a-Ge<sub>45</sub>Te<sub>22</sub>S<sub>33</sub> by r2SCAN with HSE06's shift (remark: a learned potential made the glass; this method failed a lab check: Tauc gap, between like materials) → theoretical Tauc gap 0.788 eV
amorphous 70.3SnO<sub>2</sub>-21.6WO<sub>3</sub>-8.1Ga<sub>2</sub>O<sub>3</sub> (mol%) by r2SCAN with HSE06's shift (remark: a learned potential made the glass) → theoretical Tauc gap 3.31 eV, refractive index at 633 nm 2.027
amorphous 81.8Al<sub>2</sub>O<sub>3</sub>·18.2MgO by r2SCAN with HSE06's shift (remark: a learned potential made the glass) → theoretical Tauc gap 5.30 eV, refractive index at 633 nm 1.676
a-ZrO<sub>2</sub> by r2SCAN with HSE06's shift (remark: a learned potential made the glass) → theoretical Tauc gap 5.07 eV, refractive index at 633 nm 2.220